{"compound": "TaWTi2Si4", "space_group": "Pmm2", "method": "HISS", "density of electronic states g(E) within roughly 0.2 eV on either side of the Fermi level [states/eV per atom]": 0.304}
{"compound": "trigonal Nb2Ta4Mo3", "space_group": "No. 164", "system": "lattice parameters set to Nb2W4Mo3 values", "method": "GGA-PBEsol", "density of electronic states g(E) within roughly 0.2 eV on either side of the Fermi level [states/eV per atom]": 0.806}
{"compound": "Zr3W", "space_group": "Pm-3n", "method": "BLYP", "density of electronic states g(E) within roughly 0.2 eV on either side of the Fermi level [states/eV per atom]": 1.708}
{"compound": "HfZrC2", "space_group": "Pmmn", "method": "DFT-LDA", "density of electronic states g(E) within roughly 0.2 eV on either side of the Fermi level [states/eV per atom]": 0.148}
{"compound": "tetragonal Hf2Au3Cu", "space_group": "No. 99", "method": "r2SCAN meta-GGA", "density of electronic states g(E) within roughly 0.2 eV on either side of the Fermi level [states/eV per atom]": 0.483, "ħω_p (directional average) [eV]": 2.527, "ħω_p,ab [eV]": 2.706, "c-axis Drude plasma frequency [eV]": 2.123, "direction-averaged ρλ [10⁻¹⁶ Ω m²]": 27.67, "resistivity–mean free path product in the basal plane [10⁻¹⁶ Ω m²]": 23.52}
{"compound": "trigonal TaRe2S5Se", "space_group": "No. 156", "method": "r²SCAN+SOC", "density of electronic states g(E) within roughly 0.2 eV on either side of the Fermi level [states/eV per atom]": 0.583, "largest local magnetic moment (spin contribution) [μB]": 0.656, "magnitude of the largest atomic orbital magnetic moment [μB]": 0.211}
{"compound": "hexagonal HfPt2Ga", "space_group": "No. 194", "method": "GGA-PBEsol", "density of electronic states g(E) within roughly 0.2 eV on either side of the Fermi level [states/eV per atom]": 0.418, "Hill shear modulus [GPa]": 72.36, "Young's modulus (Voigt–Reuss–Hill average) [GPa]": 194.0, "elastic constant C11 [GPa]": 312.7, "elastic constant C12 [GPa]": 172.8, "elastic constant C13 [GPa]": 128.1}
{"compound": "cubic HfAuAgZn", "space_group": "No. 216", "system": "lattice parameters set to HfAuCuZn values", "method": "GGA-PBEsol", "density of electronic states g(E) within roughly 0.2 eV on either side of the Fermi level [states/eV per atom]": 0.323, "⟨v_F⟩ [10⁵ m/s]": 6.533}